First-principles data

| Crystal | Symmetry | Theory | Result | experimental value |
|---|---|---|---|---|
| rhombohedral Y₃Li₄SbS₈ | R3̄m | DFT-r2SCAN | electron mass (in the ab plane) 0.60 m_e; electron mass (along c) 0.69 m_e | - |
| orthorhombic CdTe | Pbca | r2SCAN+rVV10 | electron mass (along c) 0.12 m_e; electron mass (along a) 0.14 m_e; electron mass (along b) 0.14 m_e | CdTe (F-43m): electron mass = 0.11 m_e (density-of-states), electron mass = 0.11 m_e (298 K) |
| tetragonal Zr₆Ba₂BCl₁₇ | I4/m | r2SCAN+rVV10 | electron mass (in the ab plane) 2.9 m_e; electron mass (along c) 14 m_e | - |
| orthorhombic C₄H₁₁NO₄ | Pca2₁ | r2SCAN+rVV10 | electron mass (along c) 4.8 m_e; electron mass (along a) 7.7 m_e; electron mass (along b) 9.1 m_e | - |
| Ca4SbI5 | C2/m | r2SCAN+rVV10 | electron mass (along b) 0.31 m_e; electron mass (along c) 0.38 m_e; electron mass (normal to the bc plane) 2.2 m_e | - |
| monoclinic Cu₂NaF₆ | C2/m | DFT-r2SCAN | electron mass (along b) 7.0 m_e; electron mass (at 10° from [10−1]) 11 m_e; electron mass (at 13° from [101]) 15 m_e | - |
| orthorhombic Ca₃SbP | Pnma | r2SCAN+rVV10 | electron mass (along a) 0.70 m_e; electron mass (along c) 0.78 m_e; electron mass (along b) 1.4 m_e | - |
| orthorhombic AuCs₄Cl₃ | Cmmm | r2SCAN+rVV10 | electron mass (along c) 0.57 m_e; electron mass (along a) 0.61 m_e; electron mass (along b) 2.6 m_e | - |
| rhombohedral Sc₃HoLi₄Se₈ | R3̄m | DFT-r2SCAN | electron mass (in the ab plane) 0.59 m_e; electron mass (along c) 0.91 m_e | - |
| tetragonal AgSrTeF | P4/nmm | DFT-r2SCAN | electron mass (in the ab plane) 0.25 m_e; electron mass (along c) 0.34 m_e | - |
| monoclinic CrNaRb₂I₆ | C2/m | r2SCAN+U+rVV10 | electron mass (along b) 2.8 m_e; electron mass (normal to the bc plane) 37 m_e | - |
| rhombohedral RuAg₆F₁₂ | R3̄ | DFT-r2SCAN | electron mass (in the ab plane) 37 m_e | - |
| trigonal PuInSrO₆ | P3̄1c | DFT-r2SCAN | electron mass (in the ab plane) 6.0 m_e; electron mass (along c) 20 m_e | - |
| MgFeBr4 | C2/m | r2SCAN+U+rVV10 | electron mass (along b) 0.79 m_e; electron mass (along a) 7.1 m_e | - |
| Ni3Ti2Te3O16 | Cm | r2SCAN+U | electron mass (along b) 0.47 m_e; electron mass (at 8° from the normal to the bc plane) 0.89 m_e; electron mass (at 8° from c) 1.5 m_e | - |
| triclinic PdPO₅H | P1̄ | DFT-r2SCAN | electron mass (at 7° from [111]) 1.1 m_e; electron mass (at 16° from [1−10]) 3.3 m_e; electron mass (at 14° from [11−1]) 6.5 m_e | - |